compound  system  method  remark  quadrupole coupling C_Q of ¹⁷O [MHz]  field-gradient asymmetry η
amorphous InGaZnO4 quenched at 270 K/ps  O atom (bonded to 2 In and 2 Zn; 3.69 Å from the defect) at interstitial H (charge +1; as a hydroxyl; nearest metals Zn at 2.5 Å, Ga at 2.6 Å, In at 2.6 Å, Zn at 2.9 Å and In at 3.1 Å)  r2SCAN  such values missed their lab check; a learned potential made the glass  3.25  0.71